Calculated properties

monolayer HfS2 on a polar monolayer of CuBiP2S6 (√3×√3 on 1×1 cells, rotated by 30°, the polar layer strained to fit, as the polar layer's dipole switches from away from HfS2 to toward it) was studied in HSE06 on r2SCAN+rVV10 geometries (remark: not checked against measurements), where its variation of the valence band offset (VBO), taken as the edge of HfS2 minus that of the polar layer equals -0.370 eV, its change in the conduction band discontinuity ΔEc (HfS2 minus polar layer) equals -0.390 eV and its mean electrostatic potential shift Δφ at the atoms of HfS2 minus that at the atoms of the polar layer equals 0.375 V.